Calculated properties

Formula; Case; Functional; Remark; Result
otherwise clean InAs(001)-β2(2×4); "reaction H2(g) + Cl* → H* + HCl(g) (exchange with a surface group; the molecule's H atom bonds to the surface group's Cl atom, and the rest of the molecule stays on the surface) at a surface In atom at the trench's edge, a neighbouring As bears H, 2.96 nm² cell"; RPBE//r2SCAN+rVV10; not checked against measurements; "E_a (relative to the adsorbed state) 1.37 eV; apparent barrier referenced to separated reactants 1.39 eV; barrier for the back reaction of the adsorbed products 0.13 eV; overall activation energy, largest rise from any state to a later one, with desorption included 1.39 eV"
clean (001) facet of m-ZrO2; etch step SOCl2(g) → Cl (on 2 Zr) + SOCl (on 1 O and 2 Zr), with the surface's Zr-O parted (SOCl2 breaking its S-Cl bond), surface area of 1.07 nm² per cell; r2SCAN+rVV10; "not checked against measurements; no saddle was found; the barrier from the intact adsorbed state is unknown; the surface is metastable, as it has a lower form"; activation energy from the initial state 0.00 eV
hydroxylated α-Al2O3(0001), with 15.3 bridging OH per nm²; reaction O-H* + InCp → O-In* + CpH (first ligand exchange), in-plane supercell area of 1.37 nm²; r2SCAN+rVV10; this method missed its lab check on barriers; "forward barrier from the adsorbed state 1.23 eV; E(TS) − E(separated reactants) 0.67 eV; transition-state energy relative to the adsorbed products 0.61 eV; overall activation energy (maximum energy increase from any state to any later state, including desorption) 1.23 eV"
(101) surface of α-cristobalite SiO2 with 4.9 Q³ silanols per nm²; "reaction O-SiHMe2* + H2O → O-SiMe2(OH)* + H2 (co-reactant's ligand exchange; following O-H* + SiH2Me2 → O-SiHMe2* + H2; the grafted Si is bonded to one O of the surface), in-plane supercell area of 1.63 nm²"; HSE06-D3(BJ)//r2SCAN+rVV10 with a CCSD(T) cluster correction; r2SCAN+rVV10 missed its lab check on barriers; "forward barrier from the adsorbed state 1.73 eV; E(TS) − E(separated reactants) 1.11 eV; transition-state energy relative to the adsorbed products 2.54 eV"